Simulation summary

According to DFT (LDA), SrHSI [P63mc] (remark: doubtful: it relaxed to a cell whose proportions differ from the given one's by over 8%) has a wavenumber of the lowest-lying optical phonon at the Brillouin zone centre (negative if imaginary) of 41.66 cm-1.
According to PET-MAD-S 1.6 (machine-learned potential), Ge3Se2Te [C2/c] has an E$_f$ of -0.08 eV/atom.
According to r2SCAN+rVV10, CrAlS3 [Cmc21] (on the lattice of CrAlSe3) has a magnetization M of 0.60 μB/atom.
According to DFT-r2SCAN, orthorhombic YSc$_2$InN$_4$ [Cmmm] ((001) plane strained biaxially by +0.5%) (remark: without LO-TO splitting) has a top zone-centre optical mode of 628 cm-1.
According to MS0, tetragonal ordered Cs$_{0.5}$Na$_{0.5}$I [P4/nmm] has a hole effective mass (harmonic mean over directions) of 0.999 mₑ.
At the DFT-HSE06 level, hexagonal AgAuAl$_2$O$_4$ [P$\bar{6}$m2] (under an applied pressure of 2.5 GPa) shows a computed bandgap of 1.44 eV.
At the DFT-r2SCAN level, monoclinic AlPS$_2$Se$_2$ [C2] shows an average electron effective mass of 0.73 mₑ.
According to DFT-PBEsol, La3Zn2Sn2 [Immm] has a volume per atom of 27.4 A^3/atom.
At the N12 level, Mg2Cd4TeSSe4 [C2/m] (-0.75% biaxial strain in the (001) plane) shows a wavenumber of the lowest-lying optical phonon at the Brillouin zone centre (negative if imaginary) of -54.96 cm-1.
At the DFT-r2SCAN level, Sc2IrNi3 [R-3m] shows a wavenumber of the lowest-lying optical phonon at the Brillouin zone centre (negative if imaginary) of 95.20 cm-1.
According to MS0, BaHSCl [P63mc] has a computed bandgap of 4.34 eV.
According to DFT-r2SCAN, Zn2OS [I-42d] (-1.2% biaxial strain in the (100) plane) has an energy difference ΔE with respect to the unstrained lattice of 1.344 meV per atom and an average in-plane normal stress (+ tensile, − compressive) of -1.229 GPa.